DFT results

Mo* on Si-terminated Mo3Si(110) pre-covered with 11.8 Si nm⁻², 1.35 nm² surface supercell by rev-vdW-DF2 (remark: this method missed its lab check on clean surfaces; the surface itself rearranges) => formation energy (against Mo(s)) 0.24 eV, change in adsorption energy from the clean surface (positive if weaker) -0.95 eV